Relaxed structures from a DFT study of these cases:
- an N dangling bond (backed by two Si) with Se in place of the N near the interface of Si2N2O on Si(001)
- an N dangling bond (backed by two Si) near the interface of Si2N2O on Si(001)

They can include metastable forms and reference structures, such as a clean host or a free molecule. Learned potentials proposed many of the starting structures, and made any amorphous part.

A periodic cell (H7N49O25SeSi161, charge +2), relaxed in r2SCAN:
243
Lattice="11.5491 0 0 0 11.5491 0 -0.0578 0.2343 28.0609" pbc="T T T"
O 7.357 7.402 0.112
N 11.326 0.254 0.207
N 3.504 3.348 0.38
Si 9.495 3.938 0.728
Si 6.537 11.491 0.708
Si 1.386 0.343 0.923
Si 5.106 3.715 0.934
Si 5.905 7.618 0.886
Si 1.364 7.776 0.922
Si 9.704 0.116 1.028
Si 10.475 7.816 0.999
Si 2.079 4.037 1.165
Si 1.897 9.813 2.05
Si 5.812 1.822 2.115
Si 9.613 5.884 2.09
Si 5.97 9.639 2.108
Si 5.575 5.711 2.209
Si 9.524 2.09 2.263
Si 9.754 9.678 2.263
Si 1.669 2.1 2.431
Si 1.913 5.992 2.382
Si 3.898 9.758 3.377
Si 3.805 1.927 3.491
Si 7.636 5.817 3.457
Si 7.62 2.002 3.597
Si 11.46 5.779 3.604
Si 7.785 9.622 3.581
Si 0.088 9.751 3.622
Si 3.815 5.932 3.705
Si 11.351 2.056 3.751
Si 3.819 0.049 4.879
Si 7.689 0.042 4.91
Si 3.819 3.884 4.878
Si 7.656 3.942 4.908
Si 7.672 7.705 4.914
Si 11.516 7.768 4.913
Si 3.855 7.904 4.915
Si 11.495 0.084 5.008
Si 11.461 3.955 5.059
Si 5.744 0.068 6.248
Si 1.91 0.077 6.281
Si 1.913 3.897 6.273
Si 5.725 3.937 6.258
Si 9.525 3.938 6.344
Si 1.905 7.785 6.256
Si 5.757 7.804 6.291
Si 9.589 7.75 6.294
Si 9.564 11.6 6.333
Si 1.9 1.995 7.646
Si 5.732 2.006 7.615
Si 1.917 5.835 7.599
Si 5.715 5.849 7.629
Si 1.868 9.698 7.626
Si 5.748 9.727 7.643
Si 9.558 1.995 7.668
Si 9.566 5.845 7.687
Si 9.555 9.676 7.674
Si 3.812 2.012 9
Si 7.63 2.005 9.012
Si 11.509 1.996 8.991
Si -0.008 5.804 8.97
Si 3.798 5.829 8.994
Si 7.626 5.841 9.017
Si 3.8 9.708 8.967
Si 7.635 9.722 9.038
Si 11.508 9.685 9.001
Si -0.018 7.723 10.31
Si 3.794 7.774 10.296
Si 7.614 7.771 10.345
Si 3.788 11.629 10.337
Si 11.507 11.629 10.346
Si 7.628 0.11 10.398
Si 3.78 3.921 10.39
Si 7.629 3.91 10.397
Si 11.522 3.902 10.379
Si 9.585 7.731 11.616
Si 1.878 0.106 11.716
Si 9.586 3.899 11.733
Si 5.676 7.748 11.675
Si 1.901 7.762 11.671
Si 5.672 11.641 11.732
Si 9.591 11.643 11.706
Si 1.866 3.911 11.798
Si 5.69 3.9 11.759
Si 9.598 9.648 12.94
Si 9.543 5.864 13.032
Si 1.842 9.694 12.996
Si 5.658 9.667 12.997
Si 9.641 1.982 13.13
Si 5.668 5.849 13.07
Si 1.898 5.895 13.099
Si 1.906 1.972 13.185
Si 5.629 1.99 13.158
Si 7.654 9.551 14.206
Si 11.469 9.769 14.347
Si 7.637 1.903 14.36
Si 7.604 5.811 14.386
Si 11.46 6.047 14.359
Si 3.732 9.689 14.351
Si 3.81 5.799 14.52
Si 0.01 2.032 14.579
Si 3.76 1.994 14.692
Si 7.616 11.415 15.551
Si 7.595 3.845 15.663
Si 0.12 4.186 15.686
Si 7.486 7.737 15.726
Si 3.676 7.796 15.731
Si 11.359 7.954 15.823
Si 3.76 11.458 15.9
Si 11.468 11.534 15.899
Si 3.772 4.003 16.12
Si 9.655 3.879 16.715
Si 5.811 10.637 16.821
Si 5.569 8.143 17.043
H 9.902 2.491 17.084
Si 1.78 7.899 17.13
Si 9.279 8.274 17.111
Si 9.387 11.225 17.05
Si 5.882 3.62 17.238
Si 1.816 11.141 17.284
Si 1.764 4.685 17.372
N 1.888 9.483 18.013
O 9.361 0.951 18.089
N 1.653 6.352 18.101
N 9.02 9.776 18.065
N 6.137 2.102 18.267
O 5.445 7.2 18.408
O 1.451 3.523 18.5
Si 6.135 0.407 18.636
N 1.931 0.689 18.636
N 6.361 4.611 18.645
Si 10.016 6.779 18.659
Se 9.94 4.656 18.868
Si 1.717 2.243 19.446
Si 5.596 5.944 19.448
Si 6.644 3.168 19.52
Si 8.958 1.308 19.582
Si 8.257 9.849 19.641
N 4.884 11.268 19.626
Si 3.337 0.412 19.729
Si 1.701 9.55 19.725
Si 1.177 6.661 19.778
N 11.128 7.336 19.773
O 6.728 9.354 19.926
N 7.753 11.629 19.906
N 3.374 2.113 19.956
N 4.177 5.163 20.048
N 8.178 2.746 20.054
O 0.138 9.908 20.08
N 2.133 8.011 20.403
O 10.227 1.101 20.538
N 2.605 10.685 20.646
Si 4.135 3.439 20.695
N 1.37 5.37 20.815
O 6.409 6.505 20.782
Si 10.855 8.709 20.769
N 9.182 9.009 20.849
Si 5.461 10.027 20.782
O 5.712 3.066 20.852
N 0.816 2.54 20.97
Si 3.043 5.506 21.281
N 4.753 8.579 21.453
Si 7.53 0.286 21.726
Si 10.888 2.073 21.672
Si 8.404 3.193 21.741
O 10.005 3.461 21.804
Si 1.365 3.944 21.82
N 3.078 3.911 21.901
Si 3.108 8.171 21.873
N 6.023 11.161 22.007
H 7.645 4.389 22.074
Si 5.965 7.429 22.076
O 11.454 8.421 22.24
Si 2.452 10.836 22.323
N 8.759 10.966 22.457
N 8.036 1.729 22.575
N 3.058 6.617 22.554
Si 8.695 9.284 22.551
O 3.632 0.262 22.736
N 7.207 8.448 22.752
O 1.093 11.479 22.858
N 2.635 9.318 23.03
Si 5.143 0.378 23.263
N 10.769 1.449 23.292
N 5.185 2.088 23.42
N 0.817 4.278 23.445
N 5.411 6.366 23.428
Si 9.173 0.722 23.526
H 6.064 2.565 23.572
H 6.899 8.622 23.71
O 7.968 6.034 23.834
Si 11.099 8.123 23.807
N 10.561 6.526 23.912
Si 0.843 1.11 23.957
N 2.211 2.162 23.997
Si 3.803 6.001 24.017
N 9.693 9.105 24.006
Si 3.88 2.638 24.351
Si 11.339 5.131 24.428
N 3.502 4.349 24.473
Si 6.549 5.951 24.593
Si 1.894 3.722 24.715
Si 2.214 9.404 24.689
Si 9.229 5.963 24.801
N 5.423 11.384 24.837
N 0.9 8.25 24.867
N 9.897 4.379 25.012
H 1.791 10.741 24.969
N 8.512 11.576 24.981
H 5.292 10.424 25.126
O 6.556 4.461 25.222
N 3.244 6.84 25.412
Si 9.184 10.042 25.369
O 0.582 0.723 25.506
O 6.457 7.119 25.734
O 3.458 9.348 25.79
N 0.721 5.539 25.858
Si 1.545 7.004 25.887
N 4.131 2.09 26.005
Si 5.42 0.986 26.113
N 6.86 1.972 26.18
O 8.934 6.714 26.21
O 8.047 9.208 26.186
N 9.798 1.765 26.34
O 10.42 10.504 26.324
Si 8.257 1.013 26.435
N 1.633 3.25 26.367
Si 9.769 3.466 26.452
Si 10.979 0.498 26.589
Si 6.874 3.643 26.619
Si 7.698 7.692 26.619
Si 3.568 7.979 26.68
Si 2.94 2.442 27.182
Si 0.806 4.442 27.283
N 8.374 3.916 27.363
N 2.007 7.677 27.409
O 5.453 11.651 27.483
O 5.778 4.269 27.586
H 10.014 8.181 27.647
N 10.787 4.03 27.698
O 4.749 8.04 27.736
O 2.41 1.019 27.814
N 8.143 0.311 28.048

A periodic cell (H7N49O25SeSi161, charge +2), relaxed in HSE06:
243
Lattice="11.5491 0 0 0 11.5491 0 -0.0578 0.2343 28.0609" pbc="T T T"
O 7.351 7.497 0.091
N 11.33 0.216 0.166
N 3.511 3.311 0.384
Si 9.505 3.9 0.729
Si 6.553 11.485 0.678
Si 1.381 0.314 0.899
Si 5.109 3.684 0.94
Si 5.893 7.636 0.866
Si 1.352 7.749 0.912
Si 9.706 0.088 0.977
Si 10.466 7.795 1.012
Si 2.087 4.002 1.158
Si 1.886 9.79 2.044
Si 5.821 1.798 2.123
Si 9.614 5.856 2.092
Si 5.962 9.645 2.103
Si 5.583 5.707 2.185
Si 9.526 2.048 2.252
Si 9.75 9.67 2.257
Si 1.669 2.066 2.419
Si 1.915 5.967 2.371
Si 3.89 9.748 3.374
Si 3.805 1.9 3.486
Si 7.632 5.799 3.453
Si 7.627 1.979 3.601
Si 11.464 5.763 3.599
Si 7.779 9.611 3.575
Si 0.083 9.736 3.619
Si 11.353 2.029 3.745
Si 3.823 5.92 3.69
Si 3.821 3.868 4.864
Si 7.652 3.924 4.907
Si 7.669 7.692 4.91
Si 11.517 7.753 4.912
Si 3.854 7.889 4.91
Si 3.815 11.58 4.886
Si 7.686 11.571 4.916
Si 11.498 0.063 5.012
Si 11.459 3.936 5.047
Si 1.91 0.061 6.291
Si 1.911 3.887 6.26
Si 5.719 3.916 6.26
Si 9.525 3.925 6.337
Si 9.588 7.737 6.291
Si 1.907 7.777 6.26
Si 5.753 7.789 6.294
Si 5.739 11.596 6.258
Si 9.564 11.583 6.335
Si 1.892 1.991 7.638
Si 5.724 1.985 7.625
Si 1.915 5.82 7.597
Si 5.709 5.832 7.633
Si 1.876 9.687 7.645
Si 9.556 1.983 7.663
Si 9.564 5.831 7.684
Si 5.742 9.707 7.659
Si 9.556 9.661 7.677
Si 3.792 2.004 9.002
Si 7.633 1.99 9.012
Si 11.506 1.99 8.987
Si -0.012 5.791 8.969
Si 3.79 5.813 9.004
Si 7.625 5.823 9.018
Si 3.804 9.698 9.005
Si 7.638 9.707 9.046
Si 11.506 9.675 9.008
Si 3.784 7.748 10.326
Si 11.526 7.709 10.311
Si 11.499 11.625 10.346
Si 3.767 0.091 10.364
Si 7.631 0.099 10.404
Si 3.782 3.904 10.403
Si 7.633 3.893 10.4
Si 11.519 3.891 10.381
Si 7.616 7.753 10.35
Si 9.588 7.712 11.625
Si 5.673 0.157 11.731
Si 9.588 3.88 11.742
Si 1.875 7.734 11.698
Si 5.684 7.734 11.689
Si 1.841 11.629 11.749
Si 9.596 11.64 11.719
Si 1.862 3.878 11.802
Si 5.702 3.893 11.77
Si 9.568 9.633 12.941
Si 5.582 9.713 12.919
Si 9.548 5.844 13.042
Si 1.771 9.653 13.045
Si 5.71 5.83 13.094
Si 1.895 5.852 13.112
Si 1.902 1.952 13.207
Si 5.693 2.031 13.229
Si 9.642 1.973 13.154
Si 7.561 9.663 14.097
Si 3.704 9.71 14.33
Si 7.651 5.807 14.44
Si 11.456 5.903 14.391
Si 11.379 9.702 14.434
Si 7.714 1.997 14.492
Si 3.825 5.785 14.501
Si -0.001 1.952 14.603
Si 3.775 1.976 14.684
Si 7.358 7.862 15.548
Si 7.606 11.436 15.56
Si 3.682 7.804 15.676
Si 0.163 4.046 15.76
Si 7.83 3.946 15.889
Si 11.352 7.773 15.887
Si 3.766 11.449 15.9
Si 11.446 11.494 15.957
Si 3.849 3.978 16.066
Si 9.133 8.41 16.932
Si 5.812 10.731 16.895
Si 5.511 8.231 17.048
Si 9.914 4.335 17.142
Si 1.83 7.853 17.12
Si 9.359 11.322 17.1
Si 5.923 3.667 17.237
Si 1.884 4.598 17.329
Si 1.832 11.104 17.286
O 9.267 1.178 17.96
N 1.736 6.263 18.041
N 1.908 9.43 17.992
N 9.065 9.796 18.035
Si 10.436 6.515 18.153
N 6.115 2.204 18.271
H 10.077 3.596 18.41
O 5.305 7.265 18.403
O 1.505 3.493 18.487
N 1.95 0.656 18.624
N 6.267 4.694 18.634
Se 8.237 6.953 18.573
Si 6.175 0.513 18.738
Si 1.74 2.207 19.44
Si 5.474 5.986 19.438
Si 8.859 1.518 19.488
Si 6.641 3.28 19.525
N 11.198 7.124 19.546
Si 8.336 9.123 19.495
N 4.885 11.239 19.622
Si 3.34 0.36 19.728
Si 1.275 6.56 19.724
Si 1.71 9.463 19.709
N 7.55 0.471 19.855
O 6.824 9.44 19.943
N 3.386 2.067 19.965
N 8.244 3.053 19.98
N 4.107 5.148 20.038
O 0.13 9.679 20.052
O 10.152 1.204 20.404
N 2.196 7.927 20.356
N 2.571 10.632 20.62
Si 4.128 3.415 20.686
Si 10.899 8.416 20.697
N 1.37 5.326 20.83
O 6.315 6.525 20.769
Si 5.515 10.054 20.794
N 0.827 2.5 20.939
O 5.717 3.123 20.856
N 9.261 8.782 20.879
Si 3.029 5.47 21.317
N 4.777 8.609 21.46
Si 7.537 0.343 21.588
Si 10.861 2.075 21.588
Si 8.453 3.276 21.704
O 10.064 3.503 21.775
Si 1.364 3.889 21.822
Si 3.137 8.148 21.847
N 3.08 3.869 21.909
N 6.068 11.166 22.004
Si 5.96 7.445 22.098
H 7.704 4.432 22.169
O -0.035 8.117 22.155
Si 2.459 10.796 22.299
N 8.767 10.969 22.3
N 8.083 1.76 22.474
Si 8.728 9.29 22.473
N 3.093 6.602 22.552
O 3.659 0.197 22.706
N 7.229 8.46 22.722
O 1.117 11.457 22.837
N 2.609 9.274 23
Si 5.166 0.353 23.244
N 10.778 1.42 23.198
Si 9.178 0.705 23.402
N 5.188 2.06 23.408
N 0.817 4.25 23.444
H 6.063 2.556 23.5
N 5.421 6.38 23.451
H 6.887 8.741 23.641
Si 11.118 8.041 23.741
Si 0.84 1.106 23.897
O 7.97 6.046 23.872
N 9.778 9.126 23.885
N 2.215 2.151 23.973
Si 3.814 5.985 24.025
N 10.54 6.482 23.961
Si 3.881 2.618 24.33
Si 11.325 5.082 24.432
N 3.509 4.331 24.464
Si 6.553 5.962 24.62
Si 1.9 3.708 24.714
Si 2.185 9.353 24.658
Si 9.219 5.923 24.848
N 0.9 8.177 24.824
N 5.421 11.36 24.826
H 1.712 10.673 24.945
N 8.547 11.559 24.883
N 9.888 4.34 25.03
H 5.213 10.417 25.124
O 6.564 4.473 25.249
Si 9.237 10.03 25.266
O 0.574 0.72 25.446
N 3.242 6.808 25.422
N 0.738 5.48 25.849
O 6.452 7.124 25.759
O 3.432 9.319 25.758
Si 1.54 6.96 25.872
N 4.136 2.073 25.986
Si 5.429 0.975 26.084
N 6.878 1.947 26.135
O 8.114 9.172 26.073
N 9.803 1.727 26.316
O 8.916 6.666 26.257
O 10.44 10.484 26.262
Si 8.269 0.97 26.364
N 1.646 3.212 26.361
Si 10.989 0.473 26.542
Si 9.772 3.42 26.46
Si 6.889 3.61 26.613
Si 7.712 7.705 26.603
Si 3.544 7.968 26.671
Si 2.952 2.412 27.172
Si 0.813 4.394 27.275
N 8.383 3.866 27.376
N 1.98 7.661 27.391
O 5.458 11.662 27.469
O 5.796 4.201 27.6
N 10.796 3.982 27.702
O 4.711 8.04 27.743
H 10.005 8.171 27.662
O 2.416 0.991 27.807
N 8.15 0.277 27.996

A periodic cell (H7N49O25SeSi161, charge +1, net moment 1 μB), relaxed in HSE06:
243
Lattice="11.5491 0 0 0 11.5491 0 -0.0578 0.2343 28.0609" pbc="T T T"
O 7.347 7.505 0.098
N 11.326 0.222 0.163
N 3.505 3.32 0.379
Si 9.502 3.908 0.731
Si 6.547 11.494 0.677
Si 1.378 0.323 0.895
Si 5.101 3.691 0.942
Si 5.885 7.642 0.864
Si 1.353 7.759 0.916
Si 9.703 0.096 0.977
Si 10.47 7.804 1.014
Si 2.081 4.013 1.153
Si 1.889 9.8 2.044
Si 5.82 1.806 2.123
Si 9.62 5.864 2.093
Si 5.96 9.652 2.1
Si 5.583 5.714 2.185
Si 9.53 2.055 2.252
Si 9.754 9.679 2.257
Si 1.671 2.075 2.416
Si 1.919 5.975 2.37
Si 7.638 5.81 3.449
Si 3.894 9.757 3.376
Si 3.807 1.909 3.486
Si 7.631 1.987 3.598
Si 11.472 5.77 3.602
Si 7.782 9.618 3.571
Si 0.089 9.745 3.62
Si 11.359 2.036 3.746
Si 3.826 5.928 3.691
Si 3.825 0.04 4.886
Si 3.832 3.877 4.863
Si 7.668 3.935 4.899
Si 7.68 7.7 4.908
Si 11.529 7.761 4.915
Si 3.863 7.897 4.911
Si 7.697 11.578 4.912
Si 11.51 0.071 5.015
Si 11.473 3.942 5.05
Si 5.737 3.93 6.248
Si 1.923 0.068 6.295
Si 5.754 0.057 6.254
Si 1.928 3.892 6.264
Si 9.538 3.933 6.335
Si 9.6 7.745 6.292
Si 1.921 7.783 6.265
Si 5.766 7.798 6.292
Si 9.575 11.591 6.333
Si 1.918 1.996 7.645
Si 5.753 2.002 7.61
Si 1.936 5.825 7.603
Si 5.731 5.838 7.629
Si 1.895 9.694 7.649
Si 9.574 1.992 7.661
Si 9.582 5.838 7.685
Si 5.762 9.717 7.655
Si 9.572 9.669 7.677
Si 3.836 2.017 8.993
Si 7.652 2.002 9.009
Si 11.524 1.998 8.985
Si 0.007 5.796 8.971
Si 3.818 5.816 9.004
Si 7.644 5.83 9.02
Si 3.83 9.707 9.006
Si 7.655 9.714 9.047
Si 11.524 9.684 9.009
Si 11.524 0.087 10.345
Si 0 7.716 10.31
Si 3.822 7.752 10.322
Si 3.828 0.11 10.355
Si 7.655 0.111 10.398
Si -0.01 3.896 10.386
Si 3.814 3.907 10.406
Si 7.657 3.9 10.404
Si 7.64 7.759 10.351
Si 9.611 7.72 11.626
Si 1.899 0.129 11.706
Si 9.613 0.101 11.712
Si 1.911 7.749 11.68
Si 5.716 7.728 11.699
Si 5.719 0.135 11.756
Si 1.889 3.891 11.798
Si 5.731 3.887 11.782
Si 9.608 3.889 11.752
Si 9.61 9.649 12.931
Si 1.87 9.712 12.965
Si 5.667 9.687 12.964
Si 5.745 5.822 13.108
Si 1.921 5.867 13.098
Si 9.57 5.855 13.051
Si 1.913 1.969 13.211
Si 5.722 2.017 13.24
Si 9.659 1.976 13.161
Si 7.644 9.577 14.167
Si 3.752 9.702 14.324
Si 11.501 9.787 14.308
Si 11.49 5.964 14.379
Si 7.737 1.958 14.514
Si 3.845 5.791 14.494
Si 7.678 5.791 14.467
Si 0.007 1.992 14.623
Si 3.789 1.971 14.682
Si 7.641 11.387 15.578
Si 3.73 7.802 15.684
Si 7.518 7.792 15.688
Si 11.483 7.937 15.72
Si 0.121 4.112 15.766
Si 7.832 3.909 15.903
Si 3.788 11.438 15.9
Si 11.46 11.495 15.928
Si 3.829 3.979 16.055
Si 9.42 8.286 16.939
Si 5.831 10.69 16.891
Si 5.571 8.184 17.05
Si 1.846 7.861 17.093
Si 9.383 11.216 17.118
Si 5.896 3.641 17.221
Si 9.879 4.339 17.195
Si 1.853 4.618 17.32
Si 1.836 11.1 17.268
O 9.284 1.08 17.976
N 1.717 6.282 18.028
N 1.915 9.437 17.986
N 9.127 9.685 18.043
N 6.092 2.174 18.253
H 10.125 3.42 18.323
Si 10.198 6.475 18.299
O 5.235 7.246 18.409
O 1.499 3.496 18.479
N 1.938 0.654 18.611
N 6.208 4.656 18.628
Si 6.161 0.487 18.725
Se 8.067 6.866 18.802
Si 1.725 2.205 19.425
Si 5.427 5.961 19.429
Si 8.845 1.489 19.474
Si 6.611 3.249 19.51
Si 8.318 9.044 19.484
N 11.141 7.084 19.6
N 4.864 11.228 19.613
Si 3.321 0.351 19.718
Si 1.226 6.555 19.705
Si 1.693 9.456 19.695
N 7.521 0.471 19.857
N 3.362 2.055 19.969
N 8.223 3.035 19.954
N 4.06 5.118 20.017
O 6.819 9.449 19.953
O 0.115 9.662 20.042
N 2.166 7.917 20.348
O 10.126 1.192 20.417
N 2.547 10.63 20.617
Si 4.102 3.406 20.68
Si 10.881 8.409 20.707
O 5.692 3.104 20.85
N 1.348 5.321 20.821
O 6.201 6.484 20.813
Si 5.503 10.051 20.785
N 0.805 2.497 20.931
N 9.25 8.792 20.897
Si 3.003 5.462 21.302
N 4.747 8.622 21.465
Si 7.512 0.345 21.583
Si 10.84 2.076 21.581
Si 8.431 3.274 21.674
O 10.041 3.504 21.764
Si 1.341 3.889 21.809
Si 3.106 8.144 21.832
N 3.057 3.864 21.91
N 6.042 11.169 22.001
H 7.683 4.435 22.132
Si 5.913 7.452 22.11
O -0.039 8.147 22.172
Si 2.434 10.789 22.294
N 8.733 10.974 22.314
N 8.059 1.768 22.468
N 3.081 6.596 22.54
Si 8.702 9.291 22.47
N 7.199 8.46 22.724
O 3.631 11.731 22.73
O 1.092 11.453 22.834
N 2.579 9.266 22.995
Si 5.145 0.347 23.241
N 10.758 1.427 23.197
Si 9.153 0.715 23.396
N 5.17 2.054 23.406
N 0.797 4.251 23.443
H 6.044 2.555 23.457
N 5.395 6.397 23.479
H 6.853 8.753 23.637
Si 11.098 8.056 23.746
Si 0.819 1.105 23.889
O 7.951 6.053 23.879
N 9.749 9.13 23.893
N 2.199 2.146 23.973
Si 3.79 5.986 24.02
N 10.527 6.491 23.959
Si 3.867 2.62 24.322
Si 11.311 5.091 24.431
N 3.491 4.331 24.462
Si 6.535 5.974 24.631
Si 1.884 3.701 24.701
Si 2.172 9.356 24.653
Si 9.206 5.934 24.846
N 0.877 8.194 24.839
N 5.412 11.365 24.829
H 1.717 10.682 24.943
N 8.533 11.573 24.889
N 9.873 4.35 25.033
H 5.202 10.424 25.132
O 6.551 4.482 25.256
Si 9.218 10.041 25.266
O 0.559 0.722 25.442
N 3.216 6.808 25.421
O 6.442 7.131 25.776
O 3.424 9.318 25.752
N 0.711 5.497 25.857
Si 1.519 6.972 25.876
N 4.127 2.081 25.982
Si 5.42 0.985 26.081
N 6.869 1.958 26.142
O 8.097 9.188 26.086
N 9.794 1.738 26.324
O 8.911 6.682 26.256
O 10.421 10.493 26.266
Si 8.26 0.98 26.366
N 1.636 3.224 26.356
Si 10.978 0.479 26.54
Si 9.763 3.43 26.461
Si 6.882 3.62 26.617
Si 7.706 7.717 26.608
Si 3.534 7.967 26.666
Si 2.943 2.424 27.165
Si 0.804 4.406 27.27
N 8.376 3.876 27.381
N 1.972 7.669 27.395
O 5.45 11.673 27.47
O 5.791 4.214 27.605
N 10.79 3.987 27.703
O 4.701 8.04 27.74
H 10.009 8.177 27.663
O 2.409 1.002 27.801
N 8.144 0.287 27.999

A periodic cell (H7N49O25SeSi161), relaxed in HSE06:
243
Lattice="11.5491 0 0 0 11.5491 0 -0.0578 0.2343 28.0609" pbc="T T T"
O 7.347 7.521 0.113
N 11.322 0.223 0.163
N 3.499 3.324 0.377
Si 9.499 3.911 0.734
Si 6.542 11.499 0.678
Si 1.373 0.329 0.893
Si 5.093 3.694 0.948
Si 5.876 7.648 0.863
Si 1.351 7.765 0.92
Si 9.7 0.1 0.977
Si 10.469 7.809 1.019
Si 2.075 4.019 1.149
Si 1.888 9.807 2.045
Si 5.818 1.809 2.126
Si 9.622 5.867 2.096
Si 5.955 9.657 2.102
Si 5.581 5.719 2.187
Si 9.53 2.058 2.254
Si 9.754 9.684 2.26
Si 1.669 2.08 2.414
Si 1.92 5.979 2.371
Si 7.64 5.814 3.448
Si 3.892 9.762 3.38
Si 3.805 1.912 3.488
Si 7.632 1.99 3.599
Si 11.475 5.773 3.605
Si 7.781 9.62 3.57
Si 0.09 9.749 3.623
Si 11.361 2.039 3.748
Si 3.826 5.932 3.693
Si 3.828 0.045 4.89
Si 3.836 3.88 4.865
Si 7.676 3.94 4.897
Si 7.684 7.703 4.909
Si 11.535 7.764 4.917
Si 3.867 7.901 4.914
Si 7.701 11.58 4.912
Si 11.515 0.074 5.018
Si 11.481 3.944 5.053
Si 5.747 3.935 6.245
Si 1.929 0.07 6.3
Si 5.761 0.06 6.254
Si 1.935 3.892 6.27
Si 9.545 3.936 6.337
Si 9.605 7.746 6.294
Si 1.927 7.785 6.27
Si 5.773 7.8 6.294
Si 9.58 11.592 6.335
Si 5.769 2.009 7.604
Si 1.946 5.825 7.608
Si 5.742 5.84 7.63
Si 1.93 1.996 7.652
Si 9.585 1.994 7.662
Si 9.591 5.839 7.687
Si 1.905 9.695 7.654
Si 5.772 9.719 7.656
Si 9.581 9.67 7.68
Si -0.015 1.998 8.99
Si 3.859 2.022 8.988
Si 7.663 2.004 9.01
Si 0.017 5.796 8.976
Si 3.832 5.815 9.006
Si 7.655 5.83 9.024
Si -0.016 9.684 9.013
Si 3.843 9.708 9.009
Si 7.665 9.715 9.05
Si 3.861 0.118 10.348
Si 0.012 7.717 10.314
Si 3.84 7.751 10.323
Si -0.011 0.087 10.35
Si 7.671 0.113 10.399
Si 0.001 3.895 10.391
Si 3.83 3.904 10.409
Si 7.67 3.899 10.409
Si 7.654 7.759 10.356
Si 9.624 7.72 11.632
Si 1.933 0.15 11.685
Si 9.623 0.097 11.718
Si 5.731 7.72 11.705
Si 1.93 7.754 11.677
Si 5.744 0.119 11.768
Si 1.904 3.894 11.8
Si 5.745 3.879 11.788
Si 9.621 3.889 11.76
Si 9.637 9.648 12.94
Si 1.927 9.74 12.927
Si 5.715 9.669 12.987
Si 5.761 5.812 13.114
Si 1.93 5.87 13.097
Si 9.585 5.854 13.06
Si 1.918 1.971 13.215
Si 5.737 2.004 13.245
Si 9.668 1.972 13.167
Si 7.686 9.523 14.21
Si 3.783 9.688 14.324
Si 0.024 9.827 14.251
Si 11.509 5.995 14.382
Si 7.747 1.938 14.524
Si 3.855 5.787 14.491
Si 7.689 5.774 14.476
Si 0.01 2.007 14.638
Si 3.797 1.96 14.681
Si 7.66 11.358 15.584
Si 3.772 7.792 15.696
Si -0.014 8.018 15.653
Si 0.089 4.14 15.775
Si 7.605 7.737 15.758
Si 7.837 3.888 15.91
Si 3.805 11.423 15.902
Si 11.46 11.488 15.917
Si 3.817 3.971 16.047
Si 9.568 8.243 16.914
Si 5.849 10.656 16.89
Si 1.861 7.86 17.073
Si 5.625 8.143 17.064
Si 9.384 11.148 17.135
Si 5.882 3.62 17.207
Si 9.851 4.362 17.225
Si 1.834 4.623 17.315
Si 1.837 11.092 17.256
O 9.288 1.022 17.986
N 1.71 6.286 18.015
N 1.924 9.435 17.979
N 9.133 9.619 18.039
N 6.081 2.148 18.237
H 10.113 3.361 18.28
Si 10.076 6.512 18.31
O 5.201 7.23 18.415
O 1.491 3.49 18.471
N 1.93 0.647 18.601
N 6.163 4.622 18.619
Si 6.157 0.466 18.715
Se 8.029 6.749 19.095
Si 1.711 2.198 19.415
Si 5.398 5.94 19.421
Si 8.834 1.472 19.466
Si 6.588 3.225 19.497
Si 8.302 8.96 19.479
N 11.117 7.084 19.598
N 4.854 11.219 19.603
Si 3.311 0.343 19.708
Si 1.189 6.555 19.687
Si 1.691 9.45 19.686
N 7.501 0.474 19.861
N 8.206 3.024 19.94
N 3.344 2.042 19.971
N 4.014 5.087 19.974
O 6.815 9.447 19.96
O 0.121 9.665 20.043
N 2.157 7.908 20.339
O 10.107 1.188 20.425
N 2.542 10.627 20.617
Si 4.08 3.402 20.662
Si 10.875 8.408 20.697
O 5.669 3.09 20.841
N 1.329 5.322 20.813
Si 5.498 10.049 20.778
N 0.789 2.497 20.926
O 6.037 6.432 20.88
N 9.262 8.836 20.903
Si 2.987 5.459 21.278
N 4.726 8.647 21.483
Si 7.493 0.352 21.582
Si 10.824 2.08 21.577
Si 8.415 3.28 21.654
O 10.025 3.507 21.758
Si 1.325 3.895 21.795
Si 3.088 8.142 21.82
N 3.042 3.862 21.903
N 6.023 11.176 21.997
H 7.669 4.444 22.109
Si 5.87 7.46 22.13
O -0.044 8.152 22.173
Si 2.418 10.781 22.29
N 8.703 10.984 22.331
N 8.041 1.781 22.467
N 3.082 6.588 22.524
Si 8.69 9.298 22.458
N 7.188 8.453 22.719
O 1.076 11.452 22.83
O 3.611 11.71 22.767
N 2.549 9.255 22.99
Si 5.132 0.338 23.243
N 10.743 1.434 23.198
Si 9.133 0.727 23.394
N 5.159 2.046 23.408
H 6.029 2.556 23.408
N 0.785 4.255 23.443
N 5.374 6.426 23.523
H 6.861 8.735 23.643
Si 11.084 8.062 23.737
Si 0.804 1.105 23.881
O 7.933 6.062 23.9
N 9.734 9.134 23.893
N 2.188 2.142 23.972
Si 3.772 5.989 24.017
N 10.513 6.495 23.96
Si 3.857 2.62 24.313
Si 11.3 5.096 24.43
N 3.48 4.33 24.458
Si 2.157 9.354 24.646
Si 1.875 3.696 24.688
Si 6.519 5.984 24.654
N 0.855 8.201 24.845
N 5.414 11.364 24.835
Si 9.197 5.943 24.853
H 1.709 10.682 24.941
N 8.527 11.584 24.897
N 9.862 4.356 25.038
H 5.195 10.426 25.14
O 6.536 4.487 25.268
Si 9.209 10.048 25.261
O 0.548 0.727 25.439
N 3.19 6.804 25.422
O 3.412 9.315 25.747
O 6.44 7.129 25.812
N 0.683 5.511 25.867
Si 1.496 6.981 25.879
N 4.119 2.085 25.979
Si 5.415 0.99 26.078
O 8.092 9.196 26.094
N 6.863 1.963 26.152
N 9.787 1.744 26.335
O 8.915 6.692 26.268
O 10.411 10.497 26.268
Si 8.254 0.985 26.369
N 1.629 3.235 26.351
Si 10.97 0.482 26.537
Si 9.756 3.436 26.464
Si 6.875 3.624 26.622
Si 7.709 7.725 26.622
Si 3.521 7.966 26.661
Si 2.936 2.432 27.158
Si 0.796 4.414 27.266
N 8.37 3.883 27.387
N 1.961 7.676 27.398
O 5.443 11.682 27.473
O 5.789 4.217 27.616
N 10.786 3.987 27.708
O 4.688 8.04 27.741
H 10.01 8.183 27.668
O 2.4 1.011 27.797
N 8.139 0.29 28.005
